With BEEF-vdW, we obtain for the (001) surface of ZrCo4P2 in P42/mnm (8.7 Å film) a work function of 4.7 eV. With r²SCAN, we obtain for BaBi2Li2SrTe6 in Pm, #6 a volume of 34 Å³/atom. With GGA-PBEsol, we obtain for the LuO3V perovskite(001) surface (10.3 Å thick film) a surface energy of 1.6 J/m2. Calculations on the CSnV2 MAX phase(11-20) surface (6.2 Å thick film) with r²SCAN yield a surface energy of 2.1 J/m2. Calculations on the (001) surface of HfTa5W6 in Immm (6.8 Å film) with r²SCAN yield a surface energy of 3.1 J/m2. With HSE, we obtain for the Hf5MoRu4(110) surface in P4/mmm, #123 (6.8 Å thick film) a calculated band gap of 0.0 eV. With r²SCAN, we obtain for CGa3N3Si in Pm, #6 a volume of 11 Å³/atom. Calculations on SrYAuSe3 in P21/m with HSE yield a lattice constant a of 8.356 Å, a lattice constant b of 4.135 Å, a lattice constant c of 9.356 Å, a density of 6.471 g/cm³, a mean distance to the nearest neighbour of 2.796 Å and a β of the conventional cell of 104.3 °. Calculations on a neutral vacant tin site in Ga2MgO6Sn in P-3m1, #164 (40-atom cell, μi = μi(pure element)) with GGA-PBEsol yield a formation energy of 10.0 eV. Calculations on a neutral vacant platinum site in AlMgPt in Pnma, #62 (24-atom supercell) with MN12-L yield a density of states within about 0.4 eV of the Fermi level of 0.345 states/eV per atom. Calculations on the (10-11) surface of SrLa2 in P-3m1 (18.6 Å film) with r²SCAN yield a work function of 2.6 eV. With HSE12, we obtain for the (001) surface of SrY2F8 in C2 (10.3 Å film) an electron affinity of 1.0 eV. With r²SCAN, we obtain for S substituting for Se in La5CSe4 in I4 (1 in 12) a density of states within about 0.4 eV of the Fermi level of 0.454 states/eV per atom. With PBEsol+DMFT, we obtain for a 2D sheet of F4Nb in I4/mmm, #139 (layer count 1) a largest lasting moment of a d shell in the paramagnet of 0.940 μB and a largest instantaneous moment of a d shell of 1.361 μB. With r²SCAN, we obtain for a magnesium dopant on an indium site (site 1 of 3) in Al3GaIn3P7 in R3m, #160 (site fraction 1/9) a substitution energy of 0.2 eV. Calculations on a neutral vacant zirconium site in B6HfZr2 in P-31m, #162 (27-atom supercell) with r²SCAN yield a mean outward shift of the defect site's first shell of neighbours of -0.004 Å and a largest shift of a host atom of 0.025 Å. With BEEF-vdW, we obtain for CsRbNbVN4 in F-43m a Poisson's ratio (Hill average) of 0.338, a longitudinal speed of sound in a polycrystal of 5.787 km/s, a transverse speed of sound in a polycrystal of 2.860 km/s and an elastic Debye temperature of 350.7 K. Calculations on a nickel substitutional (site 1 of 2) in Ge in P43212, #96 (site fraction 1/48) with HSE yield a calculated widest gap near the Fermi level of 0.307 eV and a calculated gap between filled and empty levels of 0.307 eV. Calculations on a tantalum dopant on a zirconium site (next to 6 P) in P3SZr4 in R-3m, #166 (site fraction 1/16) with r²SCAN yield a mean distance from the doped site to its 6 nearest neighbours of 2.588 Å. Calculations on the (110) surface of CaY2Cu in P4/mmm (12.4 Å film) with r2SCAN+SOC (remark: doubtful: it includes the strain energy of another functional's geometry) yield a surface energy of 0.8 J/m2. Calculations on BiPTi2 in P63/mmc, #194 with GGA-PBEsol yield a bulk modulus of 114 GPa. With DFT-LDA, we obtain for Al3InN8Si2Zn2 in C2, #5 (remark: doubtful: it includes the strain energy of another functional's geometry) a formation energy of -1.4 eV/atom. With r2SCAN+SOC, we obtain for a tantalum dopant on a scandium site in In3MgRhSc in Pmma, #51 (site fraction 1/4) a density of states within about 0.4 eV of the Fermi level of 0.403 states/eV per atom. With SG4, we obtain for Cd3HgP8Si2Sn2 in C2, #5 a volume of 23 Å³/atom. Calculations on the GeO4U(001) surface in I41/a, #88 (5.5 Å thick film) with r²SCAN (remark: doubtful: the cell isn't fully relaxed) yield a surface energy of 0.9 J/m2. Calculations on MoTaW2 in F-43m, #216 with GGA-PBEsol yield a density of states within about 0.4 eV of the Fermi level of 0.456 states/eV per atom. Calculations on a neutral silver antisite on the indium site in Ag2InZr in P4mm, #99 (32-atom cell, μi = μi(pure element)) with PET-OMat-S (machine-learned potential) yield a formation energy of 0.3 eV. With TM, we obtain for the InPtZn(110) surface in F-43m, #216 (10.9 Å thick film) (remark: doubtful: it includes the strain energy of another functional's geometry) a surface energy of 1.2 J/m2. Calculations on a neutral sodium antisite on the lanthanum site in LaNaS4Sr2 in P2/m, #10 (32-atom supercell) with r²SCAN yield a mean outward shift of the defect site's first shell of neighbours of 0.098 Å and a largest shift of a host atom of 0.110 Å. With GGA-PBEsol, we obtain for a neutral Ba vacancy in NaBaAgSnS4 in I-4 (32-atom cell, from the pure elements) a formation energy of 5.6 eV. With PET-OMAD-S (machine-learned potential), we obtain for Br substituting for Te (site 1 of 2) in Y8Bi3SbTe4 in R-3m (1 in 8) a substitution energy of 0.6 eV. Calculations on a nitrogen dopant on a phosphorus site in AsGa4PSb2 in I-4, #82 (site fraction 1/4) with SevenNet-l3i5 (machine-learned potential) yield a substitution energy of 1.7 eV.